First-principles data

DFT (r2SCAN) gives Cu4CoSnSiS7 (P1, #1) (remark: not the ground state) a mean distance from Sn to its 4 nearest neighbours of 2.446 Å. DFT (r2SCAN) gives FePdNi2Pt (P1) a density of 12.26 g/cm³, a mean distance to the nearest neighbour of 2.526 Å, a lattice constant a of 4.561 Å, a lattice constant b of 5.274 Å, a lattice constant c of 5.859 Å and a mean distance from Ni to its 12 nearest neighbours of 2.617 Å. r²SCAN+SOC predicts that BaPtAuBi2(010) surface (P21/m, #11) (9.8 Å thick film) (remark: doubtful: it includes the strain energy of another functional's geometry) has a surface energy of 0.6 J/m2. r²SCAN+SOC predicts that Zr3AlN(110) surface (Cmcm, #63) (6.4 Å thick film) has a computed band gap of 0.0 eV. r²SCAN+D3(BJ) predicts that HfZr2S2Te3Se (Cm, #8) has a density of 5.896 g/cm³, a mean distance to the nearest neighbour of 2.676 Å, a lattice constant a of 14.48 Å, a lattice constant b of 3.813 Å, a lattice constant c of 9.557 Å and a β of the conventional cell of 108.7 °. DFT (r2SCAN) predicts that IrAl3(100) surface (P42/mnm, #136) (13.1 Å thick film) has a work function of 4.4 eV. DFT-PBEsol predicts that Ti2NiP(100) surface (P21/m, #11) (9.1 Å thick film) has a computed band gap of 0.0 eV. mBJ predicts that PbGe2Si5 (Fmm2) has an onset of strong absorption (10 per μm) of 2.133 eV, a reflectance at 589 nm of 43.12 %, a refractive index at 589 nm of 4.792, an extinction coefficient at 589 nm of 0.393, a refractive index at 193 nm of 1.034 and an extinction coefficient at 193 nm of 2.582. EAM (force field) predicts that CoNiCu6(11-20) surface (R3m, #160) (6.2 Å thick film) has a surface energy of 1.8 J/m2. DFT (r2SCAN) predicts that Ni2Ge3O8(110) surface (C2/m, #12) (4.9 Å thick film) has a magnetic moment of 0.3 μB/atom. DFT (r2SCAN) predicts that substitutional Y on the Sc site in C15 ScAl2 (Fd-3m, #227) (1 out of 8) has a substitution energy of -0.1 eV. BEEF-vdW gives Os2B3(10-10) surface (P63/mmc, #194) (7.6 Å thick film) a work function of 5.4 eV. r²SCAN+rVV10 predicts that Sc substituting for Lu in LuO2 (C2/m) (1 in 8) has a substitution energy of 0.3 eV. PET-MAD-S 1.6 (machine-learned potential) predicts that CaHf4Zn5 (P4/mmm, #123) has a formation energy of -0.2 eV/atom. MS-B86bl gives the (10-10) surface of TiPdSi (P-62m) (3.7 Å film) a work function of 4.2 eV. HSE12s predicts that Ga2Al5N7(001) surface (C2/m, #12) (12.8 Å thick film) has an ionization potential of 5.7 eV. DFT (r2SCAN) predicts that a neutral Te-on-Y antisite (site 2 of 2) in Y6ZnTe3S2 (C2/m) (36-atom cell, from the pure elements) has a formation energy of 1.7 eV. DFT-PBEsol gives the (010) surface of Ca2NiCuSn4 (Amm2) (10.9 Å film) a work function of 3.8 eV. DFT (r2SCAN) gives substitutional Pt on the Au site (next to 6 Au and 8 La) in La2Au3 (I4/mmm, #139) (1 out of 15) a lattice constant a of 3.849 Å, a lattice constant c of 16.81 Å, a mean distance from the doped site to its 14 nearest neighbours of 3.472 Å and a change in volume per atom of -1.034 %. optB88-vdW gives a neutral Si vacancy defect (next to 8 Mo and 2 Si) in TaMo4Si3 (C2/c, #15) (32-atom simulation cell) a density of states within about 0.4 eV of the Fermi level of 0.642 states/eV per atom. r²SCAN+D3(BJ) gives substitutional Cl on the Se site in cinnabar-type HgSe (1 out of 12) a substitution energy of 0.1 eV. DFT (r2SCAN) predicts that a neutral Tl vacancy in Na2TlInS4 (P2/m) (32-atom cell) has a net spin moment of the cell of 3 μB and a largest spin moment on one atom of 0.336 μB. DFT-PBEsol predicts that Pt7Cu (Fm-3m, #225) has a density of states within about 0.4 eV of the Fermi level of 1.155 states/eV per atom. hybrid DFT (HSE06) gives Mg4HfAg5 (P4/mmm, #123) (remark: doubtful: it includes the strain energy of another functional's geometry) a formation energy of -0.2 eV/atom. DFT-PBEsol predicts that LiBaBi(100) surface (P4/nmm, #129) (12.4 Å thick film) has an electron affinity of 2.2 eV. DFT (r2SCAN) predicts that Ni8P(110) surface (I4/mmm, #139) (10.3 Å thick film) has a density of states within about 0.2 eV of the Fermi level of 1.038 states/eV per atom, a spin polarisation near the Fermi level of -57.09 % and a largest spin moment on one atom of 0.574 μB. DFT-PBEsol gives Ba2LaFeO6 (Fm-3m, #225) (remark: not the ground state) a shear modulus (Hill average) of 53.93 GPa, a Young's modulus (Hill average) of 143.1 GPa, an elastic constant C11 of 260.5 GPa, an elastic constant C12 of 76.39 GPa, an elastic constant C44 of 37.13 GPa and a largest spin moment on one atom of 2.377 μB. MVS predicts that Ru2RhCo4 (Cm, #8) has a density of states within about 0.4 eV of the Fermi level of 1.127 states/eV per atom, a spin polarisation near the Fermi level of -33.72 % and a largest spin moment on one atom of 1.991 μB. rev-vdW-DF2 gives a neutral S vacancy defect in CaAl2S2Se2 (Cccm, #66) (supercell size: 56 atoms, reference: pure elements) (remark: doubtful: it includes the strain energy of another functional's geometry) a formation energy of 3.6 eV. hybrid DFT (HSE06) predicts that Sc4HfPd5 (P4/mmm) has a computed band gap of 0.0 eV. HISS gives substitutional S on the O site in anti-CdI2-type Ti2O (1 out of 9) a density of states within about 0.4 eV of the Fermi level of 0.244 states/eV per atom. DFT (r2SCAN) predicts that the (110) surface of TaRuO4 (I41md) (7.2 Å film) has a density of states within about 0.2 eV of the Fermi level of 0.307 states/eV per atom, a spin polarisation near the Fermi level of -97.68 % and a largest spin moment on one atom of 0.758 μB.